Simulation summary

Calculations on NaLa3GeTe3 (Pm-3m, cubic) with r²SCAN+rVV10 yield a density of 5.66 g/cm³, a cohesive energy of 4.73 eV/atom and a states at Fermi level of 0.053 per eV per atom. With r²SCAN, we obtain for Rb2KAg9Au6 (P6/mmm) a density of 9.83 g/cm³, an energy above competing phases of 46 meV/atom and a states at Fermi level of 0.20 per eV per atom. Calculations on FeCoPt2 (P4/mmm, tetragonal) with r²SCAN yield a density of 15.35 g/cm³, an energy above competing phases of -29 meV/atom, a cohesive energy of 5.46 eV/atom and a states at Fermi level of 0.42 per eV per atom. Calculations on ordered BeTe0.8S0.2 (I-4, tetragonal) with r²SCAN+rVV10 yield a density of 4.74 g/cm³, an energy above competing phases of 39 meV/atom and a cohesive energy of 3.83 eV/atom.